Computed values

WC gives Al1 Fe4 Si2 V1 [R-3m] (remark: doubtful: the gap is so narrow that the bands may be inverted) a hole eff. mass (directional harmonic avg.) of 0.346 m₀.
r²SCAN+SOC gives ZrNiAl-type ScRuSi(10-10) (5.9 Å film) a density of states N(E) averaged over approximately E_F ± 0.2 eV of 0.761 states/eV per atom.
r²SCAN+rVV10 gives the (001) surface of PbVO3Cl [Pnma] (3.6 Å film) an electron affinity (EA) of 4.86 eV.
PBEsol gives a H_i× center in Pd3 Sn1 [I4/mmm] (32-atom cell) a density of states N(E) averaged over approximately E_F ± 0.4 eV of 0.377 states/eV per atom.
BLYP predicts that Al2 Fe1 [Fd-3m] has a density of states N(E) averaged over approximately E_F ± 0.4 eV of 0.628 states/eV per atom.
LDA predicts that a V_S× center (site 2 of 3) in ordered PtS1.5Se0.5 [Pm] (24-atom cell, from the pure elements) (remark: doubtful: it includes the strain energy of another functional's geometry) has a formation energy E_f of 2.72 eV.
GAM predicts that a sheet of Pt4S3Se5 (remark: doubtful) has an electron affinity (EA) of 4.35 eV.
r²SCAN gives Ta substituting for Hf (site 1 of 3) in a sheet of Hf3ZrSeTe7 (1 in 12) a unit-cell parameter a of 3.955 Å, a lattice constant b of 13.71 Å, a geometric thickness (center to center of the outermost atoms) of 3.630 Å, an average nearest-neighbor distance at the 6-coordinate dopant site of 2.796 Å and an areal strain based on area per atom of -1.491 %.
PBEsol gives Re substituting for Pt in Pt2Si3 [P63/mmc] (6.25% Re) a density of states N(E) averaged over approximately E_F ± 0.4 eV of 0.288 states/eV per atom.
PBEsol gives a Na_Rb center in Rb2HfF6 (rubidium hexafluorohafnate(IV)) [P-3m1] (1 in 6) a unit-cell parameter a of 6.062 Å, a lattice constant c of 4.756 Å, an average nearest-neighbor distance at the 12-coordinate dopant site of 3.045 Å and a lattice volume change on a per-atom basis of -1.071 %.
MACE-MPA-0 (machine-learned potential) predicts that a Na_Ge center (site 2 of 2) in alpha-germanium(IV) nitride (1 in 12) has a substitution energy E_sub of 5.25 eV.
rMGGAC predicts that Cd3 Cl2 O2(001) [P21/c] (8.9 Å film) has an electron affinity (EA) of 4.21 eV.